r2SCAN+rVV10 gives an AlF3 (01-12)/SiO2 (001) (I-42d) junction a shortest interfacial contact distance of 1.67 angstrom and an interface dipole Δ of 0.69 eV.

r2SCAN meta-GGA predicts that V3In on a ZrO2 substrate (remark: a learned potential made the glass) has a vacuum work function of the electrode cleaved from the insulator of 4.091 eV and an unrelaxed work of separation of 1.324 J/m².

r2SCAN+rVV10 gives Fm-3m Ag(100) on Pca21 PtGeSe(010) a shortest interfacial contact distance of 2.66 angstrom and an interface dipole Δ of -1.04 eV.

r2SCAN with hybrid band edges gives a Ga2Ge2O7/4H-SiC gate stack (remark: a learned potential made the glass) a ΔEv (barrier for holes) of 3.18 eV.

r2SCAN with hybrid band edges gives a Hf0.5Si0.5O1.45N0.36/Si gate stack (remark: a learned potential made the glass; this method failed its lab check) a ΔEc (barrier for electrons) of 1.778 eV and a ΔEv (barrier for holes) of 2.904 eV.

r2SCAN meta-GGA predicts that Mo8P5 deposited on InGaAs2 (001) has an interface energy of 1.10 J/m².

r2SCAN with hybrid band edges predicts that a Sm0.7Sr0.3O1.35/4H-SiC gate stack (remark: a learned potential made the glass; 4f levels left out) has a ΔEv (barrier for holes) of 2.031 eV.

r2SCAN+rVV10 with HSE06 band edges gives Cu3Ge (001) deposited on Ga2Te5 (101) (remark: this method failed a lab check: a barrier's change between two metals on one substrate) an n-type Schottky barrier of 0.64 eV and a p-type Schottky barrier of 0.85 eV.

a dielectric-dependent hybrid + spin-orbit coupling gives the β-Al0.75Ga1.25O3/β-Ga2O3 heterojunction on β-Al0.5Ga1.5O3(001) a conduction band offset ΔEc (positive if lower in β-Al0.75Ga1.25O3) of -0.666 eV, a computed band gap Eg of β-Al0.75Ga1.25O3 of 5.868 eV and a computed band gap Eg of β-Ga2O3 of 5.150 eV.

HSE06 + spin-orbit coupling predicts that the GaAs/In0.3125Ga0.6875P heterojunction on GaAs(001) has a conduction band offset ΔEc (positive if lower in GaAs) of 0.265 eV, a valence band offset ΔEv (positive if lower in In0.3125Ga0.6875P) of 0.391 eV, a computed band gap Eg of GaAs of 1.304 eV and a computed band gap Eg of In0.3125Ga0.6875P of 1.960 eV.

r2SCAN meta-GGA gives Be deposited on H-terminated diamond (111) an interface energy of 0.60 J/m².

r2SCAN+rVV10 with HSE06 band edges predicts that a film of Ta2O5 (100) on AlF3 (0001) has a valence band offset ΔEv (positive if lower in AlF3) of 3.67 eV and a conduction band offset ΔEc (positive if lower in AlF3) of -2.39 eV.

r2SCAN+rVV10 predicts that I41md TaAs(103) on P21/m Bi2In4S9(100) has a shortest interfacial contact distance of 2.39 angstrom and an interface dipole Δ of -0.56 eV.

r2SCAN with HSE06 band edges predicts that RhGe on AlN(000-1) (remark: this method failed its lab check) has an n-type Schottky barrier of 2.99 eV and a p-type Schottky barrier of 2.61 eV.

r2SCAN+rVV10 predicts that an InAs (110)/ZnTe (110) junction has a work of separation per unit interface area of 1.11 J/m², a shortest interfacial contact distance of 2.42 angstrom and an interface dipole Δ of -0.08 eV.

r2SCAN+rVV10 gives a Mo3Si (110)/AlAs (110) junction a shortest interfacial contact distance of 2.54 angstrom and an interface dipole Δ of -0.70 eV.

r2SCAN+rVV10 predicts that a V2O5 (001)/hexagonal CdSe (10-10) junction has a work of separation per unit area of 0.25 J/m², a shortest interfacial contact distance of 2.33 angstrom and an interface dipole Δ of 1.24 eV.

r2SCAN meta-GGA predicts that NiGe(001)/Ge(001), O interstitial at the interface (1.03×10¹⁴ per cm²) (remark: another sort of site lies lower; the contact is strongly strained; an idealized interface; this method failed its lab check) has an E_seg (from bulk Ge) of -0.98 eV, an energy to transfer the dopant from the NiGe interior to the interface of -2.15 eV and a partition energy in NiGe relative to Ge of 1.17 eV.

r2SCAN meta-GGA gives S in place of As at the interface of Al0.25Ga0.75As on GaAs(001) (1.56×10¹⁴ per cm²) an energy to transfer the dopant from the GaAs interior to the interface of -0.09 eV, an energy to transfer the dopant from the Al0.25Ga0.75As interior to the interface of 0.00 eV and a dopant energy in bulk Al0.25Ga0.75As relative to bulk GaAs of -0.09 eV.

r2SCAN+rVV10 gives Pm-3m FeNi3(110) on P63mc AlN(11-20) (remark: this method failed a lab check: work of separation) a work of separation per unit area of 2.42 J/m².

r2SCAN+rVV10 gives Pm-3m ScRh3(100) on I-42d MgSiAs2(001) (remark: this method failed a lab check: work of separation) a work of separation per unit area of 3.44 J/m².

r2SCAN meta-GGA predicts that a Si0.6Ca0.4O1.6/GaP gate stack (remark: a learned potential made the glass; this method failed its lab check) has a density of the insulating layer of 2.568 g/cm^3 and an ion-clamped dielectric constant of the insulator of 2.460.

r2SCAN+rVV10 gives a Ti2AlC (0001)/RbCl (110) junction a shortest interfacial contact distance of 2.52 angstrom and an interface dipole Δ of 3.53 eV.

r2SCAN+rVV10 predicts that an Ag2BaSnS4 (001)/ScAlN2 (110) [wurtzite (10-10)] junction has a work of separation per unit area of 0.95 J/m², a shortest interfacial contact distance of 2.13 angstrom and an interface dipole Δ of 0.97 eV.

r2SCAN with HSE06 band edges gives CoSi2 deposited on ZnO (0001) (remark: this method failed its lab check) an n-type Schottky barrier of -0.90 eV and a p-type Schottky barrier of 3.40 eV.

r2SCAN+rVV10 with HSE06 band edges predicts that RuAl (100) deposited on AlGa3N4 (010) [wurtzite (11-20)] (remark: this method failed a lab check: a barrier's change between two metals on one substrate) has an n-type Schottky barrier of 1.55 eV and a p-type Schottky barrier of 2.18 eV.

r2SCAN+rVV10 with HSE06 band edges predicts that Sn (101) deposited on InPS4 (100) (remark: this method failed a lab check: a barrier's change between two metals on one substrate) has an n-type Schottky barrier of 1.73 eV and a p-type Schottky barrier of 1.73 eV.

HSE06 hybrid DFT gives a film of AlInAs2 (100) [zincblende (110)] on AgInSe2 (110) (remark: not checked against measurements) a valence band offset ΔEv (positive if lower in AgInSe2) of 0.43 eV and a conduction band offset ΔEc (positive if lower in AgInSe2) of 0.95 eV.

r2SCAN+rVV10 gives a TiGa3 (112)/NaMgF3 (010) junction (remark: this method failed a lab check: work of separation) a work of separation per unit area of 0.83 J/m².

r2SCAN+rVV10 predicts that a Sc2Te3 (001)/Cs2PtCl6 (110) junction has a work of separation per unit area of 0.28 J/m², a shortest interfacial contact distance of 2.64 angstrom and an interface dipole Δ of -0.17 eV.

HSE06 + spin-orbit coupling gives Zn0.375Mg0.625S0.9375Te0.0625/Hg0.5625Zn0.4375S on ZnSe(001) a conduction band offset ΔEc (positive if lower in Zn0.375Mg0.625S0.9375Te0.0625) of -1.554 eV, a valence band offset ΔEv (positive if lower in Hg0.5625Zn0.4375S) of -0.329 eV, a computed band gap Eg of Zn0.375Mg0.625S0.9375Te0.0625 of 3.283 eV and a computed band gap Eg of Hg0.5625Zn0.4375S of 1.400 eV.

r2SCAN+rVV10 with HSE06 band edges predicts that a film of BaS (100) on La2SiO5 (010) has a valence band offset ΔEv (positive if lower in La2SiO5) of 1.61 eV and a conduction band offset ΔEc (positive if lower in La2SiO5) of -1.57 eV.